Pd on the W site (Pd_W) in 2H-tungsten diselenide (dopant-favourable growth limit, (Δμ_Pd, Δμ_W) = (-0.55, -1.41) eV with respect to the elements) was studied in r²SCAN+rVV10 with HSE06 band edges (remark: the defect may not keep this charge in a larger cell; not checked against measurements), where its defect formation energy ΔHD,q (q = -3, EF = EV) equals 6.75 eV.

Within LAK on r²SCAN geometries, an O atom (bonded to 1 In and 3 Zn; 3.33 Å from the defect) at an O vacancy holding one H (charge -1; as H on metal; the missing O was bonded to 1 In and 3 Zn; nearest metals Zn at 1.6 Å, Zn at 1.8 Å, In at 2.0 Å, Zn at 2.2 Å and Zn at 3.1 Å) in a-InGaZnO (In:Ga:Zn = 5:1:6) (remark: such values missed their lab check; a learned potential made the glass; it may ionize in a larger cell; metals trap two of the electrons, and in HSE06 such forms are almost never as stable as charge +1) is found to have a ¹⁷O NMR quadrupolar coupling parameter C_Q of -2.70 MHz.

Within transition-state theory on r²SCAN+rVV10, one H2O molecule in amorphous SiN:H network in which H makes up 20% of the atoms (Si44N62H26 cell) (passing through a ring of 9 Si and 9 N at one periodic cell's bottleneck, centred 1.4 Å from the nearest atom of the undisturbed structure, closest contact 1.49 Å between H of the gas and N of the glass) (remark: not checked against measurements; the glass is a bond-switching model; for the intact gas, which may also react with the glass; uncertain by an order of magnitude or more; a real film may be far more permeable) is found to have a log10 of that cell's dilute-gas permeability in mol/(m s Pa) at 200 °C of -26.8 and a log10 of that cell's dilute-gas permeability in mol/(m s Pa) at 400 °C of -23.6.

the elementary step MoOCl4* → MoCl4* + O* on B-covered Mo(110) with 23.2 preadsorbed B atoms per nm² (slab cell with a surface area of 1.12 nm²) was studied in harmonic transition-state theory on RPBE//rev-vdW-DF2 (remark: an earlier saddle may be higher; may be too fast, as any rise to the separated fragments isn't counted), where its reactive sticking coefficient at 300 °C (log10) equals -4.3.

the NH2–graphene adsorption complex (freestanding sheet) (intact molecule, surface coverage 0.77 nm^-2) was studied in r²SCAN+rVV10, where its shortest N_ads–C_surf bond distance equals 1.51 angstrom and its largest N-H bond length change upon adsorption equals -0.008 angstrom.

the reaction CoCl* → Co* + Cl* on Co/Si-terminated CoSi(100) precovered with 15.4 Si per nm² (1.17 nm² cell) was studied in optB88-vdW//rev-vdW-DF2 (remark: this method puts whole depositions too far uphill; the surface itself rearranges; the layer rearranges into a higher form than its reference, and a lower one may exist), where its energy change of the surface reaction, each species adsorbed on its own equals -1.28 eV.

Within LC-ωPBE-D3(BJ)/SMD//B3LYP-D4, the aqueous cleavage of the Si-O bond of Si(CH2SiH3)(OH)2-OSiH3 (a cluster model of a low-k film or a silane's monolayer) by HF with H3O⁺ (3 more waters included explicitly, 1 mol dm⁻³ etchant with its components already associated, proceeds associatively) (remark: this method missed its lab check; in ωB97M-V/SMD it lies below a neighboring minimum, so is no barrier from that side) is found to have a ΔG of TS2 vs. separated reactants (H transfer, 25 °C) of 31.1 kJ/mol, a G(TS4) − G(separated reactants) for H transfer at 25 °C of 44.1 kJ/mol and a free energy of TS5 (Si-O bond breaking) at 25 °C with respect to the separated reactants of 49.7 kJ/mol.

Within DFT-r2SCAN, V_O near the a-SiO2/a-InGaZnO4 interface, model 2 (1.8 Å into the amorphous SiO2 from interface 1, total charge 0, reaction: among the atoms of Si-Si + H2S, a step that breaks In-O, In-O, In-O, Zn-O, O-H, Si-S and S-H and forms Ga-O, In-O, In-O, In-O, In-O, In-S, Zn-S, Zn-O, O-H, Si-S and Si-H) (remark: one path at one site in one model; may include a change elsewhere in the stack; not checked against measurements) is found to have an EFS relative to neutral site + H2S(g) of -3.32 eV.

Within r²SCAN + a Boltzmann size-effect model, tetragonal pentatungsten trisilicide (Fuchs–Sondheimer p = 0, no grain-boundary scattering, averaged over orientations) (remark: not checked against measurements; its bulk resistivity comes from a calculation that missed its lab check) is found to have a thin-film resistivity at 295 K and 5 nm thickness of 63.6 μΩ·cm, a thin-film resistivity at 295 K and 10 nm thickness of 55.4 μΩ·cm, a thin-film resistivity at 295 K and 20 nm thickness of 51.4 μΩ·cm and a thin-film resistivity at 295 K and 50 nm thickness of 49.3 μΩ·cm.

the gas-phase reaction Y(OtBu)3 + NH3 → Y(NH2)(OtBu)2 + tBuOH was studied in r²SCAN-D4//PBE0-D3(BJ) (remark: not checked against measurements), where its ΔrH(298 K) equals 81.8 kJ/mol.

Within one-shot HSE06 on r²SCAN+rVV10 orbitals and geometries, a free-standing (010) film of 6 cation layers cut from antipolar orthorhombic (Pbca) Hf0.5Zr0.5O2 (indexed on a 10.0 × 5.2 × 5.1 Å cell, Hf and Zr in alternate planes, at -1.5% biaxial strain, bare) (remark: not checked against measurements) is found to have a surface energy (mean of both faces, relative to the equally strained crystal) of 1.76 J m⁻², an excess energy over the strain-free bulk monoclinic polymorph (P21/c) of 527.1 meV per cation and an excess energy of the equally strained parent bulk over the zero-strain bulk monoclinic polymorph (P21/c) of 76.7 meV per cation.

Within DFT-HSE06, the O adatom defect in free-standing monolayer WSi2N4 (remark: an unsure charge correction; such values missed their lab check) is found to have a (2-/-) thermodynamic transition level above the valence band edge of 1.59 eV, a (2-/-) thermodynamic transition level below the conduction band edge of 1.05 eV and an absolute (-1/-2) transition level (vacuum level = 0) of -3.89 eV.

rock salt ZnO with Cd on 8.33% of the cation sites (stress-free, one quasi-random Zn44Cd4O48 cell) was studied in HSE06 on r²SCAN+rVV10 geometries (remark: not checked against measurements), where its valence band offset relative to the wurtzite phase (anion-aligned) equals 0.12 eV and its E_CBM − E_CBM(wurtzite), aligned at the anions equals 0.18 eV.

Within DFT-r2SCAN, Fd-3m Si_(1−x)Ge_x with x = 0.781% (3.9×10²⁰ substitutional Ge atoms per cm³) (periodic neutral impurities, r2SCAN lattice of the undoped host) (remark: not checked against measurements) is found to have a calculated change in Eg due only to the lattice strain from the dopants of 0.002 eV.

MoOCl2* on the Mo/N-terminated β-Mo2N(001) surface was studied in detailed balance with unit sticking on r²SCAN+rVV10//rev-vdW-DF2 (remark: the same calculation in rev-vdW-DF2 missed its lab check on binding energies; some starts fell apart, so it may be short-lived), where its log10(kd/s⁻¹) for desorption at 200 °C equals -35.4, its log10(kd/s⁻¹) for desorption at 300 °C equals -26.0 and its log10(kd/s⁻¹) for desorption at 400 °C equals -19.3.

Within r²SCAN+rVV10, ethanol adsorbed on hydroxylated monoclinic ZrO2(-111), with 4.5 bridging OH per nm² (1.33 nm² cell) (remark: not checked against measurements; includes a rearrangement of the surface) is found to have a molecular E_ads, negative for exothermic adsorption of -1.38 eV.

titanium monosilicide in Pnma was studied in DFT-r2SCAN, where its unit cell dimension a equals 6.513 angstrom, its b lattice parameter equals 3.634 angstrom and its c equals 4.994 angstrom.

Within LAK + defect scattering theory, Cu on Ni's site in Ni2Si in Pnma (the 4c Ni site whose nearest neighbor is Si at 2.29 Å) (remark: not checked against measurements) is found to have a Δρ0,avg/c in the dilute limit of 3.64 μΩ cm per at.%.

Within r²SCAN+rVV10, polar orthorhombic (Pca21) ZrO2 with Lu on 6.25% of the cation sites and compensating vacancies on 1.56% of the O sites (zero stress, single Zr30Lu2O63 SQS, homogeneous polarization switching via Pbcm, O ions crossing the cation planes) (remark: not checked against measurements) is found to have a polarization switching barrier of 136.0 meV per formula unit, a total energy change on polarization reversal with the dopant configuration frozen of 1.9 meV per formula unit and a spontaneous polarisation along c, taken as half the switched charge of 66.4 μC/cm².

Within HSE06 ΔSCF on r²SCAN+rVV10 geometries, a C atom (in C2H6N; bonded to 3 H and N; 4.6 Å above the adsorbate-free surface's top heavy atom; one of 2 alike) of reacted Sn(NMe2)4 (split into C7H21N3Sn (with CH3 from the slab, with no bond to the surface) and C2H6N (on Si)) on SiO2(101) (α-cristobalite, 4.9 Si–CH3 nm⁻²) (coverage 0.61 × 10¹⁴ cm⁻²) (remark: its lab check passed, but had no case like this; other products may be lower) is found to have a C 1s binding energy (referenced to the vacuum level of the adsorbate-free surface, calibrated to one measured line) of 290.96 eV.

Within HSE06-D3(BJ)//r²SCAN+rVV10, the etch step NF3(g) → F (on 1 In) + NF2 (on 1 P) (NF3 breaking its N-F bond) on pristine InP(110) surface (1.47 nm² slab cell) (remark: not checked against measurements) is found to have an E_ads before reaction (negative = bound) of -0.22 eV and a reaction energy from the separated reactants to the product of -2.00 eV.

Within TASK, near-interface trivalent silicon (two Si back bonds, one O back bond), HfSiO4 on Si(001) (0.6 Å deep in Si, interface 2, bottom Si(001)/HfSiO4 interface) (remark: one site in one model; the same calculation in HSE06 failed its lab check) is found to have a thermodynamic charge-state transition energy (+1/0) from the top of the silicon valence band of 0.12 eV.

Within PW6B95-D3(BJ)//ωB97X-D3(BJ), the gas-phase reaction MoOCl4 + cyclo[OSiH2OSiH2] → MoO(OSiH2OSiH2Cl)Cl3 (second reactant: a molecular model of a siloxane ring of two Si; surface modeled: silica) (remark: not checked against measurements; the new group bends back onto the metal, which a surface may not allow) is found to have a reaction enthalpy ΔHr (298 K) of -150.4 kJ/mol.

Within ωB97M-V//ωB97X-D3(BJ), the gas-phase dissociation PMe2(SMe)⁺ → PMe(SMe) + CH3⁺ (remark: not checked against measurements) is found to have a dissociation energy at 0 K of 4.92 eV.

Within optB88-vdW//rev-vdW-DF2, the surface reaction CHCHCO_ads → CHCHC_ads + O_ads on single-crystal Rh(211) (remark: not checked against measurements) is found to have an energy change of the surface reaction, each species adsorbed on its own of -0.41 eV.

Within r²SCAN+rVV10, a free-standing (111) slab of cubic (Fm-3m) HfO2 with 5 cation layers (both faces clean, not allowed to lower its symmetry) (remark: not checked against measurements; keeps its phase only while its symmetry is held) is found to have an average bond distance in metal layer 1 counting inward from the surface (mean of top and bottom) of 2.182 angstrom, an average bond distance in metal layer 2 counting inward from the surface (mean of top and bottom) of 2.178 angstrom and an average bond distance in metal layer 3 counting inward from the surface (mean of top and bottom) of 2.184 angstrom.

An O atom (bonded to 3 In; to 4 In without the defect; 1.98 Å from the defect) at an O vacancy (charge 0; the missing O was bonded to 4 In; nearest metals In at 1.8 Å, In at 2.2 Å, In at 2.9 Å, In at 3.0 Å and In at 3.1 Å) in non-crystalline In2O3 was studied in HSE06 on r²SCAN geometries (remark: such values missed their lab check; a learned potential made the glass; it may ionize in a larger cell; includes a lasting rearrangement of the glass), where its ¹⁷O NMR quadrupolar coupling parameter C_Q equals -3.82 MHz.

Within r²SCAN+rVV10, wurtzite AlN with Ca on 16.7% of the cation sites and Si on 16.7% of the cation sites ((0001) film at +2% biaxial strain, one quasi-random Al32Ca8Si8N48 cell) is found to have a mean Z*⊥(Al), perpendicular to c of 2.60 e, a mean Z*zz of Al (z ∥ c) of 2.72 e, a mean Z*⊥(Ca), perpendicular to c of 2.17 e, a mean Z*zz of Ca (z ∥ c) of 2.22 e, a mean Z*⊥(Si), perpendicular to c of 3.11 e and a mean Z*zz of Si (z ∥ c) of 3.14 e.

gaseous OsO2 was studied in ωB97M(2)//PBE0-D3(BJ), where its broken-symmetry (BS) singlet energy referenced to the triplet equals 24.5 kJ/mol.

an extra Co atom in amorphous Si3N4 (charge -1, mean over cells' lowest sites) was studied in DFT-r2SCAN (remark: this method missed its lab check; a learned potential made the glass; the guest binds to a flaw of the glass in some cells), where its distance from Co to its nearest neighbor equals 2.07 angstrom.

Within RPBE//rev-vdW-DF2, the surface reaction (CH3)3CNH2_ads → CH3C(CH2)(CH3)NH2_ads + H_ads on single-crystal Ni(111) is found to have an activation energy from the adsorbed reactant of 1.09 eV and an apparent activation energy relative to the gas-phase reactant of 0.89 eV.

a Si dangling bond (backed by two Ge and one Si) with Al in place of the Si near the interface of HfO2/SiO2 on Si0.75Ge0.25(001) strained to Si (0.6 Å deep in Si0.75Ge0.25 from interface 4, the bottom (001) face of Si0.75Ge0.25 in contact with SiO2) was studied in DFT-HSE06 (remark: one site in one model; the defect moves or rebonds away from this site; a hybrid's energy for a metal is a doubtful reference; not checked against measurements), where its passivation reaction energy (negative if exothermic) exchanging atoms with fcc Al and Si (Fermi level at mid-gap of Si0.75Ge0.25) equals -0.44 eV.